Calculated properties

According to GW (G0W0 from PBE), LiHS (Ama2) (+2.25% shear strain between [001] and [010]) has a computed bandgap energy of 5.77 eV.
At the PET-OMAD-S (machine-learned potential) level, a 2D sheet of Zn2PCl shows an average in-plane Young's modulus of the sheet of 45.97 N/m.
According to PET-OMat-S (machine-learned potential), NbW4 (No. 69) (-1% uniaxial strain parallel to [010]) has an E_strain of 1.514 meV per atom and a uniaxial stress σ (positive in tension) of -2.965 GPa.
At the DFT (PBE) level, GeC (Cm) (+2.4% uniaxial strain along [010]) shows an average DOS within approximately ±0.2 eV of the Fermi level of 0.166 states/eV per atom, an E_strain of 6.489 meV per atom and a uniaxial stress σ (positive in tension) of 6.530 GPa.